DFT results

1. AlBiTeO6 in P-31c: DFT-r2SCAN magnetic moment 0.0 μB/atom
2. GaMgBaLiSiN4 in I-4, site: Ba1: r2SCAN+U, at the ground state's structure estimated depth of the Ce³⁺ 5d level below the conduction band edge 0.86 eV
3. intermetallic Y8Rh3Pt21 in Fm-3m: DFT-r2SCAN (remark: the magnetic order is undecided) maximum on-site magnetic moment 0.46 μB, μ0M 0.00 T, abs((N_↑ − N_↓)/(N_↑ + N_↓)) at EF 0.00 %, energy of the lowest non-ferromagnetic order relative to the ferromagnetic state -3 meV per magnetic atom
4. yttrium hafnium oxide (Y2Hf5O13) in P1: DFT-r2SCAN density 8.93 g/cc, energy above the lowest-energy combination of other phases 59 meV atom⁻¹, cohesive energy per atom 7.63 eV atom⁻¹
5. PbBi5O19N4F in P1, no spin: optB86b-vdW volume 13 Å3/atom
6. GaOF in Pnma, (010) surface, against: GaAs: HSE06, as a correction to r2SCAN+rVV10 ionization energy (HSE06) 9.24 eV, electron affinity (EA) from the HSE06 hybrid functional 4.52 eV
7. Zn2As2O7 in Fdd2: r2SCAN, from the elastic constants compressional wave speed in the polycrystal 5.59 km/s, polycrystalline transverse sound velocity 2.88 km/s, θD from the elastic constants Cij 413 K
8. LiFeVO4 in P4322: r2SCAN+U formation energy -2.2 eV atom⁻¹
9. Na3W10Si16 in I4/mmm, (001) surface: r2SCAN+rVV10 WF 2.6 eV
10. ZrPo2 in P-3m1: r2SCAN+D4 magnetic moment 0.0 μB/atom
11. (11-2) Ti4GdC2O4 surface in P2/m: DFT-r2SCAN WF 2.4 eV
12. Os2Al2Si in I4/mmm: DFT-r2SCAN volume 13 Å3/atom